Computed values

When an O vacancy with added H near the interface of amorphous Al2O3 on bixbyite In2O3(001) (1.2 Å into the amorphous Al2O3 from interface 1) is calculated with HISS (remark: one site in one model; shallow levels aren't counted; the passivant doesn't stay bonded at the defect; includes a wider rearrangement of the stack; its depth differs with its charge), the stable charge state across the band gap of bixbyite In2O3 is 3 e.